Relaxed structures from a DFT study of an ordered alloy with Ga on 1 of 16 Ge sites in Ge (Fd-3m); neutral Ge15Ga cell of symmetry F-43m, in shear on (111) along [11-2]

They can include metastable forms, forms that only their symmetry keeps from distorting, and reference structures, such as a clean host or a free molecule. Many lattices were held, and may come from another functional.

The crystal with its guest (Ge15Ga), relaxed in r2SCAN with the lattice free:
{"group": "F-43m", "cell": {"a": 11.366}, "sites": [["Ga", "4a", 0, 0, 0], ["Ge", "4b", 0, 0, 0.5], ["Ge", "16e", 0.1235, 0.1235, 0.1235], ["Ge", "16e", 0.1254, 0.1254, 0.6254], ["Ge", "24g", 0.0022, 0.25, 0.25]]}

The crystal with its guest (Ge15Ga), relaxed in r2SCAN with its shear strain held at 1.4% and its other strains free:
{"group": "Cm", "cell": {"a": 13.853, "b": 8.052, "c": 8.083, "beta": 125.51}, "sites": [["Ga", "2a", 0.4998, 0.5, 0.9995], ["Ge", "2a", 0.0021, 0.5, 0.0019], ["Ge", "2a", 0.3746, 0, 0.6255], ["Ge", "2a", 0.3747, 0, 0.1241], ["Ge", "2a", 0.3769, 0.5, 0.6299], ["Ge", "2a", 0.3769, 0.5, 0.1244], ["Ge", "2a", 0.4975, 0.5, 0.4974], ["Ge", "2a", 0.4999, 0, 0.4997], ["Ge", "4b", 0.1235, 0.2472, 0.1238], ["Ge", "4b", 0.1255, 0.2493, 0.6257], ["Ge", "4b", 0.2498, 0.2522, 0.0018], ["Ge", "4b", 0.2499, 0.2522, 0.4976]]}

The crystal with its guest (Ge15Ga), relaxed in r2SCAN with its shear strain held at 3.5% and its other strains free:
{"group": "Cm", "cell": {"a": 13.759, "b": 8.075, "c": 8.155, "beta": 125.93}, "sites": [["Ga", "2a", 0.4995, 0.5, 0.9985], ["Ge", "2a", 0.0019, 0.5, 0.0015], ["Ge", "2a", 0.3748, 0, 0.6257], ["Ge", "2a", 0.3748, 0, 0.1246], ["Ge", "2a", 0.3773, 0.5, 0.6301], ["Ge", "2a", 0.3774, 0.5, 0.1255], ["Ge", "2a", 0.4974, 0.5, 0.4971], ["Ge", "2a", 0.4997, 0, 0.4993], ["Ge", "4b", 0.1235, 0.2474, 0.1242], ["Ge", "4b", 0.1259, 0.2494, 0.6261], ["Ge", "4b", 0.2496, 0.2521, 0.0013], ["Ge", "4b", 0.2497, 0.2522, 0.4972]]}

The crystal with its guest (Ge15Ga), relaxed in r2SCAN with its shear strain held at 7% and its other strains free:
{"group": "Cm", "cell": {"a": 13.626, "b": 8.115, "c": 8.282, "beta": 126.73}, "sites": [["Ga", "2a", 0.4988, 0.5, 0.9973], ["Ge", "2a", 0.0014, 0.5, 0.0006], ["Ge", "2a", 0.3749, 0, 0.6258], ["Ge", "2a", 0.375, 0, 0.1252], ["Ge", "2a", 0.3783, 0.5, 0.6307], ["Ge", "2a", 0.3786, 0.5, 0.1275], ["Ge", "2a", 0.4968, 0.5, 0.4963], ["Ge", "2a", 0.4992, 0, 0.4987], ["Ge", "4b", 0.1237, 0.2479, 0.1248], ["Ge", "4b", 0.1264, 0.2495, 0.6269], ["Ge", "4b", 0.2492, 0.2521, 0.0004], ["Ge", "4b", 0.2493, 0.2522, 0.4967]]}

The crystal with its guest (Ge15Ga), relaxed in r2SCAN with its shear strain held at 10.5% and its other strains free:
{"group": "Cm", "cell": {"a": 13.5, "b": 8.161, "c": 8.403, "beta": 127.67}, "sites": [["Ga", "2a", 0.4985, 0.5, 0.9969], ["Ge", "2a", 0.0011, 0.5, 0.0003], ["Ge", "2a", 0.375, 0, 0.6257], ["Ge", "2a", 0.3751, 0, 0.1256], ["Ge", "2a", 0.3789, 0.5, 0.6307], ["Ge", "2a", 0.3793, 0.5, 0.1288], ["Ge", "2a", 0.4968, 0.5, 0.4963], ["Ge", "2a", 0.4989, 0, 0.4983], ["Ge", "4b", 0.1234, 0.2482, 0.1246], ["Ge", "4b", 0.1269, 0.2498, 0.6275], ["Ge", "4b", 0.2489, 0.2522, 0.0001], ["Ge", "4b", 0.249, 0.2522, 0.4965]]}

The crystal with its guest (Ge15Ga), relaxed in r2SCAN with its shear strain held at 14% and its other strains free:
{"group": "Cm", "cell": {"a": 13.399, "b": 8.207, "c": 8.531, "beta": 128.69}, "sites": [["Ga", "2a", 0.4981, 0.5, 0.9966], ["Ge", "2a", 0.0006, 0.5, 0.9998], ["Ge", "2a", 0.3752, 0, 0.6256], ["Ge", "2a", 0.3752, 0, 0.1258], ["Ge", "2a", 0.3797, 0.5, 0.6311], ["Ge", "2a", 0.3802, 0.5, 0.1301], ["Ge", "2a", 0.4965, 0.5, 0.4959], ["Ge", "2a", 0.4983, 0, 0.4977], ["Ge", "4b", 0.1235, 0.2485, 0.1246], ["Ge", "4b", 0.1275, 0.2499, 0.6282], ["Ge", "4b", 0.2485, 0.2523, 0.9997], ["Ge", "4b", 0.2485, 0.2523, 0.4962]]}

The crystal with its guest (Ge15Ga), relaxed in r2SCAN with its shear strain held at 17.5% and its other strains free:
{"group": "Cm", "cell": {"a": 13.307, "b": 8.248, "c": 8.658, "beta": 129.74}, "sites": [["Ga", "2a", 0.4975, 0.5, 0.9961], ["Ge", "2a", 0.3753, 0, 0.6256], ["Ge", "2a", 0.3755, 0, 0.1262], ["Ge", "2a", 0.3807, 0.5, 0.6316], ["Ge", "2a", 0.3811, 0.5, 0.1316], ["Ge", "2a", 0.4964, 0.5, 0.4958], ["Ge", "2a", 0.4977, 0, 0.4971], ["Ge", "2a", 0.4999, 0, 0.9992], ["Ge", "4b", 0.1236, 0.2487, 0.1245], ["Ge", "4b", 0.1283, 0.2502, 0.6289], ["Ge", "4b", 0.248, 0.2525, 0.4957], ["Ge", "4b", 0.248, 0.2524, 0.9992]]}

The crystal with its guest (Ge15Ga), relaxed in r2SCAN with its shear strain held at 21% and its other strains free:
{"group": "Cm", "cell": {"a": 13.236, "b": 8.287, "c": 8.79, "beta": 130.86}, "sites": [["Ga", "2a", 0.4971, 0.5, 0.9959], ["Ge", "2a", 0.3755, 0, 0.6256], ["Ge", "2a", 0.3757, 0, 0.1266], ["Ge", "2a", 0.3818, 0.5, 0.632], ["Ge", "2a", 0.3823, 0.5, 0.1332], ["Ge", "2a", 0.4963, 0.5, 0.4959], ["Ge", "2a", 0.4969, 0, 0.4965], ["Ge", "2a", 0.4988, 0, 0.9983], ["Ge", "4b", 0.1237, 0.2491, 0.1245], ["Ge", "4b", 0.1291, 0.2504, 0.6297], ["Ge", "4b", 0.2474, 0.2527, 0.4952], ["Ge", "4b", 0.2475, 0.2526, 0.9987]]}

The crystal with its guest (Ge15Ga), relaxed in r2SCAN with its shear strain held at 24.5% and its other strains free:
{"group": "Cm", "cell": {"a": 13.179, "b": 8.322, "c": 8.921, "beta": 132.03}, "sites": [["Ga", "2a", 0.4974, 0.5, 0.9964], ["Ge", "2a", 0.3758, 0, 0.6255], ["Ge", "2a", 0.3758, 0, 0.1268], ["Ge", "2a", 0.3831, 0.5, 0.6328], ["Ge", "2a", 0.3836, 0.5, 0.1349], ["Ge", "2a", 0.4958, 0, 0.4954], ["Ge", "2a", 0.4961, 0.5, 0.4958], ["Ge", "2a", 0.4972, 0, 0.9967], ["Ge", "4b", 0.124, 0.2498, 0.1247], ["Ge", "4b", 0.1301, 0.2506, 0.6304], ["Ge", "4b", 0.2467, 0.2529, 0.4948], ["Ge", "4b", 0.2468, 0.2529, 0.998]]}

The crystal with its guest (Ge15Ga), relaxed in r2SCAN with its shear strain held at 31.5% and its other strains free:
{"group": "Cm", "cell": {"a": 13.091, "b": 8.375, "c": 9.184, "beta": 134.38}, "sites": [["Ga", "2a", 0.4974, 0.5, 0.9971], ["Ge", "2a", 0.3768, 0, 0.6261], ["Ge", "2a", 0.3769, 0, 0.1279], ["Ge", "2a", 0.3868, 0.5, 0.1388], ["Ge", "2a", 0.3868, 0.5, 0.6352], ["Ge", "2a", 0.4927, 0, 0.4925], ["Ge", "2a", 0.4932, 0, 0.9929], ["Ge", "2a", 0.4953, 0.5, 0.4953], ["Ge", "4b", 0.1255, 0.2514, 0.1257], ["Ge", "4b", 0.1324, 0.2512, 0.6325], ["Ge", "4b", 0.2445, 0.2533, 0.9957], ["Ge", "4b", 0.2447, 0.2534, 0.4932]]}

The crystal with its guest (Ge15Ga), relaxed in r2SCAN with its shear strain held at 35% and its other strains free:
{"group": "Cm", "cell": {"a": 13.043, "b": 8.383, "c": 9.149, "beta": 134.38}, "sites": [["Ga", "2a", 0.0004, 0, 0.0036], ["Ge", "2a", 0.0002, 0.5, 0.01], ["Ge", "2a", 0.0002, 0, 0.5092], ["Ge", "2a", 0.2472, 0.5, 0.8585], ["Ge", "2a", 0.249, 0, 0.8709], ["Ge", "2a", 0.2509, 0.5, 0.3729], ["Ge", "2a", 0.2524, 0, 0.3639], ["Ge", "2a", 0.5, 0, 0.5049], ["Ge", "4b", 0.2489, 0.2535, 0.0059], ["Ge", "4b", 0.2513, 0.2465, 0.5084], ["Ge", "4b", 0.4998, 0.2475, 0.873], ["Ge", "4b", 0.4999, 0.2515, 0.3656]]}

The crystal with its guest (Ge15Ga), relaxed in r2SCAN with its shear strain held at 28% and its other strains free:
{"group": "Cm", "cell": {"a": 13.13, "b": 8.354, "c": 9.053, "beta": 133.19}, "sites": [["Ga", "2a", 0.4975, 0.5, 0.9969], ["Ge", "2a", 0.3762, 0, 0.6256], ["Ge", "2a", 0.3762, 0, 0.1272], ["Ge", "2a", 0.3849, 0.5, 0.6341], ["Ge", "2a", 0.3851, 0.5, 0.1366], ["Ge", "2a", 0.4943, 0, 0.4939], ["Ge", "2a", 0.4954, 0, 0.995], ["Ge", "2a", 0.4956, 0.5, 0.4954], ["Ge", "4b", 0.1247, 0.2506, 0.1252], ["Ge", "4b", 0.1311, 0.2509, 0.6314], ["Ge", "4b", 0.2458, 0.2532, 0.9969], ["Ge", "4b", 0.2458, 0.2532, 0.4942]]}

The crystal with its guest (Ge15Ga), relaxed in PBEsol with the lattice free:
{"group": "F-43m", "cell": {"a": 11.35}, "sites": [["Ga", "4a", 0, 0, 0], ["Ge", "4b", 0, 0, 0.5], ["Ge", "16e", 0.1234, 0.1234, 0.1234], ["Ge", "16e", 0.1255, 0.1255, 0.6255], ["Ge", "24g", 0.0023, 0.25, 0.25]]}

The crystal with its guest (Ge15Ga), relaxed in PBEsol with its shear strain held at 1.4% and its other strains free:
{"group": "Cm", "cell": {"a": 13.835, "b": 8.041, "c": 8.072, "beta": 125.53}, "sites": [["Ga", "2a", 0.4997, 0.5, 0.9994], ["Ge", "2a", 0.0022, 0.5, 0.002], ["Ge", "2a", 0.3746, 0, 0.6256], ["Ge", "2a", 0.3746, 0, 0.124], ["Ge", "2a", 0.377, 0.5, 0.6301], ["Ge", "2a", 0.377, 0.5, 0.1243], ["Ge", "2a", 0.4975, 0.5, 0.4974], ["Ge", "2a", 0.4999, 0, 0.4997], ["Ge", "4b", 0.1234, 0.2469, 0.1237], ["Ge", "4b", 0.1256, 0.2492, 0.6258], ["Ge", "4b", 0.2498, 0.2523, 0.0019], ["Ge", "4b", 0.2499, 0.2523, 0.4974]]}

The crystal with its guest (Ge15Ga), relaxed in PBEsol with its shear strain held at 3.5% and its other strains free:
{"group": "Cm", "cell": {"a": 13.746, "b": 8.069, "c": 8.147, "beta": 125.94}, "sites": [["Ga", "2a", 0.4993, 0.5, 0.9985], ["Ge", "2a", 0.002, 0.5, 0.0016], ["Ge", "2a", 0.3747, 0, 0.6258], ["Ge", "2a", 0.3748, 0, 0.1244], ["Ge", "2a", 0.3774, 0.5, 0.6304], ["Ge", "2a", 0.3776, 0.5, 0.1255], ["Ge", "2a", 0.4973, 0.5, 0.497], ["Ge", "2a", 0.4997, 0, 0.4993], ["Ge", "4b", 0.1234, 0.2471, 0.1241], ["Ge", "4b", 0.1259, 0.2493, 0.6263], ["Ge", "4b", 0.2496, 0.2522, 0.0014], ["Ge", "4b", 0.2497, 0.2523, 0.4971]]}

The crystal with its guest (Ge15Ga), relaxed in PBEsol with its shear strain held at 7% and its other strains free:
{"group": "Cm", "cell": {"a": 13.609, "b": 8.106, "c": 8.271, "beta": 126.75}, "sites": [["Ga", "2a", 0.4986, 0.5, 0.9971], ["Ge", "2a", 0.0015, 0.5, 0.0007], ["Ge", "2a", 0.3749, 0, 0.6259], ["Ge", "2a", 0.375, 0, 0.1251], ["Ge", "2a", 0.3783, 0.5, 0.6309], ["Ge", "2a", 0.3787, 0.5, 0.1274], ["Ge", "2a", 0.4969, 0.5, 0.4964], ["Ge", "2a", 0.4991, 0, 0.4986], ["Ge", "4b", 0.1235, 0.2475, 0.1247], ["Ge", "4b", 0.1266, 0.2495, 0.6271], ["Ge", "4b", 0.2491, 0.2523, 0.0006], ["Ge", "4b", 0.2492, 0.2523, 0.4966]]}

The crystal with its guest (Ge15Ga), relaxed in PBEsol with its shear strain held at 10.5% and its other strains free:
{"group": "Cm", "cell": {"a": 13.477, "b": 8.153, "c": 8.388, "beta": 127.69}, "sites": [["Ga", "2a", 0.4982, 0.5, 0.9965], ["Ge", "2a", 0.0011, 0.5, 0.0003], ["Ge", "2a", 0.3751, 0, 0.1255], ["Ge", "2a", 0.3751, 0, 0.6259], ["Ge", "2a", 0.379, 0.5, 0.6309], ["Ge", "2a", 0.3795, 0.5, 0.1288], ["Ge", "2a", 0.4968, 0.5, 0.4962], ["Ge", "2a", 0.4988, 0, 0.4982], ["Ge", "4b", 0.1234, 0.2478, 0.1246], ["Ge", "4b", 0.1271, 0.2497, 0.6278], ["Ge", "4b", 0.2488, 0.2523, 0.0002], ["Ge", "4b", 0.2489, 0.2523, 0.4963]]}

The crystal with its guest (Ge15Ga), relaxed in PBEsol with its shear strain held at 14% and its other strains free:
{"group": "Cm", "cell": {"a": 13.368, "b": 8.2, "c": 8.511, "beta": 128.7}, "sites": [["Ga", "2a", 0.4977, 0.5, 0.9961], ["Ge", "2a", 0.0005, 0.5, 0.9997], ["Ge", "2a", 0.3751, 0, 0.6257], ["Ge", "2a", 0.3752, 0, 0.1257], ["Ge", "2a", 0.3798, 0.5, 0.6312], ["Ge", "2a", 0.3805, 0.5, 0.1303], ["Ge", "2a", 0.4968, 0.5, 0.4961], ["Ge", "2a", 0.4983, 0, 0.4975], ["Ge", "4b", 0.1233, 0.2481, 0.1245], ["Ge", "4b", 0.1278, 0.25, 0.6286], ["Ge", "4b", 0.2484, 0.2524, 0.4959], ["Ge", "4b", 0.2485, 0.2525, 0.9998]]}

The crystal with its guest (Ge15Ga), relaxed in PBEsol with its shear strain held at 17.5% and its other strains free:
{"group": "Cm", "cell": {"a": 13.284, "b": 8.243, "c": 8.642, "beta": 129.77}, "sites": [["Ga", "2a", 0.4972, 0.5, 0.9955], ["Ge", "2a", 0.3752, 0, 0.6256], ["Ge", "2a", 0.3755, 0, 0.1262], ["Ge", "2a", 0.3809, 0.5, 0.6316], ["Ge", "2a", 0.3817, 0.5, 0.1319], ["Ge", "2a", 0.4967, 0.5, 0.4961], ["Ge", "2a", 0.4974, 0, 0.4968], ["Ge", "2a", 0.4995, 0, 0.9987], ["Ge", "4b", 0.1235, 0.2485, 0.1245], ["Ge", "4b", 0.1286, 0.2503, 0.6295], ["Ge", "4b", 0.2478, 0.2526, 0.4953], ["Ge", "4b", 0.248, 0.2527, 0.9994]]}

The crystal with its guest (Ge15Ga), relaxed in PBEsol with its shear strain held at 21% and its other strains free:
{"group": "Cm", "cell": {"a": 13.204, "b": 8.276, "c": 8.767, "beta": 130.9}, "sites": [["Ga", "2a", 0.4972, 0.5, 0.9963], ["Ge", "2a", 0.3757, 0, 0.1264], ["Ge", "2a", 0.3759, 0, 0.626], ["Ge", "2a", 0.3825, 0.5, 0.6331], ["Ge", "2a", 0.3826, 0.5, 0.1333], ["Ge", "2a", 0.4963, 0.5, 0.4958], ["Ge", "2a", 0.4963, 0, 0.4957], ["Ge", "2a", 0.4979, 0, 0.9974], ["Ge", "4b", 0.1241, 0.2493, 0.1249], ["Ge", "4b", 0.1295, 0.2505, 0.6299], ["Ge", "4b", 0.247, 0.2527, 0.9982], ["Ge", "4b", 0.2473, 0.2529, 0.495]]}

The crystal with its guest (Ge15Ga), relaxed in PBEsol with its shear strain held at 28% and its other strains free:
{"group": "Cm", "cell": {"a": 13.089, "b": 8.33, "c": 9.025, "beta": 133.23}, "sites": [["Ga", "2a", 0.4967, 0.5, 0.9963], ["Ge", "2a", 0.3764, 0, 0.6259], ["Ge", "2a", 0.3773, 0, 0.1281], ["Ge", "2a", 0.3857, 0.5, 0.6353], ["Ge", "2a", 0.3864, 0.5, 0.1379], ["Ge", "2a", 0.4934, 0, 0.9928], ["Ge", "2a", 0.4935, 0, 0.4932], ["Ge", "2a", 0.4958, 0.5, 0.4959], ["Ge", "4b", 0.1255, 0.251, 0.1255], ["Ge", "4b", 0.1321, 0.251, 0.6326], ["Ge", "4b", 0.2445, 0.2534, 0.4925], ["Ge", "4b", 0.2453, 0.2533, 0.9966]]}

The crystal with its guest (Ge15Ga), relaxed in PBEsol with its shear strain held at 31.5% and its other strains free:
{"group": "Cm", "cell": {"a": 13.05, "b": 8.352, "c": 9.155, "beta": 134.43}, "sites": [["Ga", "2a", 0.4966, 0.5, 0.9966], ["Ge", "2a", 0.377, 0, 0.6263], ["Ge", "2a", 0.3776, 0, 0.1284], ["Ge", "2a", 0.3881, 0.5, 0.6369], ["Ge", "2a", 0.3883, 0.5, 0.1401], ["Ge", "2a", 0.4909, 0, 0.9906], ["Ge", "2a", 0.4916, 0, 0.4916], ["Ge", "2a", 0.4954, 0.5, 0.4956], ["Ge", "4b", 0.1269, 0.2521, 0.1268], ["Ge", "4b", 0.1336, 0.2514, 0.6337], ["Ge", "4b", 0.2432, 0.2538, 0.4916], ["Ge", "4b", 0.2436, 0.2536, 0.9948]]}

The crystal with its guest (Ge15Ga), relaxed in PBEsol with its shear strain held at 24.5% and its other strains free:
{"group": "Cm", "cell": {"a": 13.141, "b": 8.314, "c": 8.895, "beta": 132.06}, "sites": [["Ga", "2a", 0.4965, 0.5, 0.9955], ["Ge", "2a", 0.3761, 0, 0.1269], ["Ge", "2a", 0.3763, 0, 0.6261], ["Ge", "2a", 0.3838, 0.5, 0.6335], ["Ge", "2a", 0.3842, 0.5, 0.1353], ["Ge", "2a", 0.4952, 0, 0.4946], ["Ge", "2a", 0.4963, 0, 0.9959], ["Ge", "2a", 0.4963, 0.5, 0.4959], ["Ge", "4b", 0.1244, 0.2498, 0.1251], ["Ge", "4b", 0.1308, 0.2508, 0.6313], ["Ge", "4b", 0.2462, 0.253, 0.9976], ["Ge", "4b", 0.2463, 0.253, 0.4942]]}

The crystal with its guest (Ge15Ga), relaxed in RPBE with the lattice free:
{"group": "F-43m", "cell": {"a": 11.628}, "sites": [["Ga", "4a", 0, 0, 0], ["Ge", "4b", 0, 0, 0.5], ["Ge", "16e", 0.1236, 0.1236, 0.1236], ["Ge", "16e", 0.1254, 0.1254, 0.6254], ["Ge", "24g", 0.0023, 0.25, 0.25]]}

The crystal with its guest (Ge15Ga), relaxed in RPBE with its shear strain held at 1.4% and its other strains free:
{"group": "Cm", "cell": {"a": 14.184, "b": 8.243, "c": 8.276, "beta": 125.52}, "sites": [["Ga", "2a", 0.4997, 0.5, 0.9993], ["Ge", "2a", 0.0022, 0.5, 0.0021], ["Ge", "2a", 0.3747, 0, 0.6255], ["Ge", "2a", 0.3747, 0, 0.1241], ["Ge", "2a", 0.3768, 0.5, 0.6295], ["Ge", "2a", 0.3769, 0.5, 0.1245], ["Ge", "2a", 0.4975, 0.5, 0.4974], ["Ge", "2a", 0.4999, 0, 0.4998], ["Ge", "4b", 0.1236, 0.2473, 0.1238], ["Ge", "4b", 0.1256, 0.2493, 0.6257], ["Ge", "4b", 0.2499, 0.2523, 0.002], ["Ge", "4b", 0.2499, 0.2523, 0.4975]]}

The crystal with its guest (Ge15Ga), relaxed in RPBE with its shear strain held at 3.5% and its other strains free:
{"group": "Cm", "cell": {"a": 14.106, "b": 8.277, "c": 8.36, "beta": 125.93}, "sites": [["Ga", "2a", 0.4993, 0.5, 0.9983], ["Ge", "2a", 0.0021, 0.5, 0.0017], ["Ge", "2a", 0.3747, 0, 0.6257], ["Ge", "2a", 0.3748, 0, 0.1245], ["Ge", "2a", 0.3772, 0.5, 0.6297], ["Ge", "2a", 0.3774, 0.5, 0.1258], ["Ge", "2a", 0.4973, 0.5, 0.497], ["Ge", "2a", 0.4997, 0, 0.4994], ["Ge", "4b", 0.1235, 0.2475, 0.1242], ["Ge", "4b", 0.1259, 0.2494, 0.6262], ["Ge", "4b", 0.2497, 0.2522, 0.0015], ["Ge", "4b", 0.2497, 0.2523, 0.4971]]}

The crystal with its guest (Ge15Ga), relaxed in RPBE with its shear strain held at 7% and its other strains free:
{"group": "Cm", "cell": {"a": 13.958, "b": 8.31, "c": 8.483, "beta": 126.74}, "sites": [["Ga", "2a", 0.4986, 0.5, 0.9973], ["Ge", "2a", 0.0017, 0.5, 0.001], ["Ge", "2a", 0.3749, 0, 0.6258], ["Ge", "2a", 0.375, 0, 0.1251], ["Ge", "2a", 0.3781, 0.5, 0.6302], ["Ge", "2a", 0.3784, 0.5, 0.1276], ["Ge", "2a", 0.4969, 0.5, 0.4965], ["Ge", "2a", 0.4992, 0, 0.4988], ["Ge", "4b", 0.1236, 0.2479, 0.1246], ["Ge", "4b", 0.1264, 0.2496, 0.6269], ["Ge", "4b", 0.2492, 0.2522, 0.0007], ["Ge", "4b", 0.2493, 0.2523, 0.4967]]}

The crystal with its guest (Ge15Ga), relaxed in RPBE with its shear strain held at 10.5% and its other strains free:
{"group": "Cm", "cell": {"a": 13.836, "b": 8.362, "c": 8.611, "beta": 127.67}, "sites": [["Ga", "2a", 0.4984, 0.5, 0.9968], ["Ge", "2a", 0.0013, 0.5, 0.0006], ["Ge", "2a", 0.375, 0, 0.6256], ["Ge", "2a", 0.375, 0, 0.1255], ["Ge", "2a", 0.3787, 0.5, 0.6302], ["Ge", "2a", 0.3791, 0.5, 0.1289], ["Ge", "2a", 0.4968, 0.5, 0.4963], ["Ge", "2a", 0.4989, 0, 0.4984], ["Ge", "4b", 0.1234, 0.2483, 0.1245], ["Ge", "4b", 0.1269, 0.2498, 0.6274], ["Ge", "4b", 0.249, 0.2522, 0.0003], ["Ge", "4b", 0.249, 0.2523, 0.4965]]}

The crystal with its guest (Ge15Ga), relaxed in RPBE with its shear strain held at 14% and its other strains free:
{"group": "Cm", "cell": {"a": 13.727, "b": 8.402, "c": 8.74, "beta": 128.65}, "sites": [["Ga", "2a", 0.498, 0.5, 0.9965], ["Ge", "2a", 0.0007, 0.5, 0], ["Ge", "2a", 0.3752, 0, 0.1258], ["Ge", "2a", 0.3752, 0, 0.6256], ["Ge", "2a", 0.3796, 0.5, 0.6306], ["Ge", "2a", 0.38, 0.5, 0.1303], ["Ge", "2a", 0.4966, 0.5, 0.4961], ["Ge", "2a", 0.4984, 0, 0.4978], ["Ge", "4b", 0.1235, 0.2486, 0.1246], ["Ge", "4b", 0.1275, 0.25, 0.6281], ["Ge", "4b", 0.2485, 0.2523, 0.9998], ["Ge", "4b", 0.2486, 0.2524, 0.4961]]}

The crystal with its guest (Ge15Ga), relaxed in RPBE with its shear strain held at 17.5% and its other strains free:
{"group": "Cm", "cell": {"a": 13.63, "b": 8.437, "c": 8.869, "beta": 129.71}, "sites": [["Ga", "2a", 0.4977, 0.5, 0.9962], ["Ge", "2a", 0.3754, 0, 0.6256], ["Ge", "2a", 0.3754, 0, 0.1262], ["Ge", "2a", 0.3806, 0.5, 0.6312], ["Ge", "2a", 0.3811, 0.5, 0.1317], ["Ge", "2a", 0.4963, 0.5, 0.4958], ["Ge", "2a", 0.4977, 0, 0.4971], ["Ge", "2a", 0.4998, 0, 0.9991], ["Ge", "4b", 0.1237, 0.2491, 0.1248], ["Ge", "4b", 0.1282, 0.2501, 0.6288], ["Ge", "4b", 0.248, 0.2525, 0.9992], ["Ge", "4b", 0.248, 0.2525, 0.4957]]}

The crystal with its guest (Ge15Ga), relaxed in RPBE with its shear strain held at 21% and its other strains free:
{"group": "Cm", "cell": {"a": 13.572, "b": 8.483, "c": 9.012, "beta": 130.83}, "sites": [["Ga", "2a", 0.4976, 0.5, 0.9962], ["Ge", "2a", 0.3756, 0, 0.6256], ["Ge", "2a", 0.3756, 0, 0.1265], ["Ge", "2a", 0.3817, 0.5, 0.6317], ["Ge", "2a", 0.3822, 0.5, 0.1332], ["Ge", "2a", 0.4961, 0.5, 0.4956], ["Ge", "2a", 0.4969, 0, 0.4963], ["Ge", "2a", 0.4987, 0, 0.9982], ["Ge", "4b", 0.1239, 0.2496, 0.1249], ["Ge", "4b", 0.129, 0.2503, 0.6296], ["Ge", "4b", 0.2474, 0.2527, 0.9986], ["Ge", "4b", 0.2474, 0.2528, 0.4953]]}

The crystal with its guest (Ge15Ga), relaxed in RPBE with its shear strain held at 24.5% and its other strains free:
{"group": "Cm", "cell": {"a": 13.509, "b": 8.519, "c": 9.144, "beta": 131.98}, "sites": [["Ga", "2a", 0.4976, 0.5, 0.9963], ["Ge", "2a", 0.3757, 0, 0.6255], ["Ge", "2a", 0.3758, 0, 0.1267], ["Ge", "2a", 0.383, 0.5, 0.6324], ["Ge", "2a", 0.3835, 0.5, 0.1349], ["Ge", "2a", 0.4958, 0, 0.4953], ["Ge", "2a", 0.4959, 0.5, 0.4956], ["Ge", "2a", 0.4973, 0, 0.9968], ["Ge", "4b", 0.1242, 0.2502, 0.125], ["Ge", "4b", 0.13, 0.2506, 0.6304], ["Ge", "4b", 0.2467, 0.253, 0.4948], ["Ge", "4b", 0.2468, 0.253, 0.998]]}

The crystal with its guest (Ge15Ga), relaxed in RPBE with its shear strain held at 28% and its other strains free:
{"group": "Cm", "cell": {"a": 13.451, "b": 8.549, "c": 9.274, "beta": 133.17}, "sites": [["Ga", "2a", 0.4975, 0.5, 0.9966], ["Ge", "2a", 0.3761, 0, 0.6255], ["Ge", "2a", 0.3761, 0, 0.1271], ["Ge", "2a", 0.3848, 0.5, 0.6335], ["Ge", "2a", 0.3852, 0.5, 0.137], ["Ge", "2a", 0.4943, 0, 0.4939], ["Ge", "2a", 0.495, 0, 0.9947], ["Ge", "2a", 0.4959, 0.5, 0.4956], ["Ge", "4b", 0.1248, 0.2512, 0.1254], ["Ge", "4b", 0.1312, 0.2509, 0.6316], ["Ge", "4b", 0.2457, 0.2532, 0.494], ["Ge", "4b", 0.2458, 0.2532, 0.997]]}

The crystal with its guest (Ge15Ga), relaxed in RPBE with its shear strain held at 31.5% and its other strains free:
{"group": "Cm", "cell": {"a": 13.412, "b": 8.56, "c": 9.407, "beta": 134.38}, "sites": [["Ga", "2a", 0.4977, 0.5, 0.9973], ["Ge", "2a", 0.3767, 0, 0.1278], ["Ge", "2a", 0.3768, 0, 0.6259], ["Ge", "2a", 0.387, 0.5, 0.6348], ["Ge", "2a", 0.3872, 0.5, 0.1394], ["Ge", "2a", 0.4918, 0, 0.9917], ["Ge", "2a", 0.4924, 0, 0.4923], ["Ge", "2a", 0.4957, 0.5, 0.4956], ["Ge", "4b", 0.1259, 0.2525, 0.1261], ["Ge", "4b", 0.1328, 0.2512, 0.6329], ["Ge", "4b", 0.2443, 0.2536, 0.9956], ["Ge", "4b", 0.2444, 0.2536, 0.4929]]}

The crystal with its guest (Ge15Ga), relaxed in RPBE with its shear strain held at 26.25% and its other strains free:
{"group": "Cm", "cell": {"a": 13.481, "b": 8.539, "c": 9.211, "beta": 132.57}, "sites": [["Ga", "2a", 0.4975, 0.5, 0.9965], ["Ge", "2a", 0.3758, 0, 0.6254], ["Ge", "2a", 0.3759, 0, 0.1269], ["Ge", "2a", 0.3838, 0.5, 0.6329], ["Ge", "2a", 0.3843, 0.5, 0.1359], ["Ge", "2a", 0.4951, 0, 0.4947], ["Ge", "2a", 0.4959, 0.5, 0.4956], ["Ge", "2a", 0.4963, 0, 0.9959], ["Ge", "4b", 0.1245, 0.2506, 0.1251], ["Ge", "4b", 0.1305, 0.2507, 0.631], ["Ge", "4b", 0.2463, 0.2531, 0.4945], ["Ge", "4b", 0.2463, 0.2531, 0.9975]]}
